crystal  system  theory  remark  length of the new In-O bond in the product [Å]  length of the new C-Hf bond in the product [Å]
amorphous HfO2 with 6.7 OH per nm²  reaction InCp → In* + C5H5* (InCp = (cyclopentadienyl)indium), 1.19 nm² cell  r²SCAN+rVV10  one patch of a glass that a learned potential made  2.27  2.52